DFT results

When the (001) face of HfPtGe (Pnma) (19.1 Å film) is calculated with DFT (LDA) (remark: doubtful: it includes the strain energy of another functional's geometry), the E$_{surf}$ is 2.47 J m⁻².
When the (100) face of Cs$_{2}$VOF$_{5}$ (I4mm) (12.4 Å film) is calculated with optPBE-vdW (remark: doubtful: it includes the strain energy of another functional's geometry), the E$_{surf}$ is 0.25 J m⁻².
We ran MACE-MPA-0 (machine-learned potential) on the (001) face of VOF (Pnma) (10.3 Å film) and found that its E$_{surf}$ is 1.75 J m⁻².
When the (010) face of TiMo$_{11}$ (Cmmm) (19.9 Å film) is calculated with DFT-PBEsol, the E$_{surf}$ is 3.11 J m⁻².
When the (10$\bar{1}$0) face of Sc$_{2}$TiB$_{6}$ (P6/mmm) (18.5 Å film) is calculated with DFT-PBEsol, the E$_{surf}$ is 3.28 J m⁻².
We ran DFT-PBEsol on the (110) face of Fe$_{2}$HfF$_{8}$ (I$\bar{4}$2m) (7.0 Å film) and found that its E$_{surf}$ is 0.59 J m⁻².
When the (10-10) surface of YPd2Sb (P63/mmc) (11.7 Å film) is calculated with optB88-vdW (remark: doubtful: it includes the strain energy of another functional's geometry), the E$_{surf}$ is 1.48 J m⁻².
We ran HSE12s on the (100) face of SrPtAgGa$_{2}$ (P4/nmm) (6.6 Å film) (remark: doubtful: it includes the strain energy of another functional's geometry) and found that its E$_{surf}$ is 0.88 J m⁻².
We ran hybrid DFT (HSE06) on the (100) face of Sc$_{4}$CNO$_{2}$ (I4/mmm) (4.5 Å film) (remark: doubtful: it includes the strain energy of another functional's geometry) and found that its E$_{surf}$ is 1.24 J m⁻².
When the (110) face of ordered W$_{0.5}$Mo$_{0.5}$Pt$_{2}$ (P4/mmm) (5.8 Å film) is calculated with EAM (force field), the E$_{surf}$ is 2.25 J m⁻².
We ran DFT-PBEsol on the (110) face of Pd$_{5}$Ni (P4/mmm) (3.8 Å film) and found that its E$_{surf}$ is 1.98 J m⁻².
We ran PET-OMat-S (machine-learned potential) on the (110) face of MgAg$_{2}$TeSe$_{4}$ (Imma) (13.9 Å film) and found that its E$_{surf}$ is 0.19 J m⁻².